DFT results

monoclinic Ga2O3, S_O defect, charge +1, spin 1/2, on the O site with 3 Ga at a mean 1.91 Å, about C1 symmetry, nucleus: Ga with 6 O at 1.92 to 2.06 Å, 3.25 Å from the atom with the most spin by DD-PBE0 on HSE06 geometries (remark: this charge is never the stable one) -> ⁶⁹Ga quadrupole coupling constant 8.51 MHz, net unpaired spin inside the atomic Voronoi polyhedron -0.003 electrons